Q: What does ωB97M-V//ωB97X-D3(BJ) give for the gas-phase dissociation Al(MeCp)Me⁺ → AlMe⁺ + MeCp (remark: not checked against measurements)?
A: The ΔE_diss(0 K) is 4.76 eV.

Task: estimate the rev-vdW-DF2 result for AlH3F* → AlH2F* + H* on Ru(0001) (remark: this method missed its lab check).
Answer: forward barrier Ea,fwd, referenced to the adsorbed reactant 0.09 eV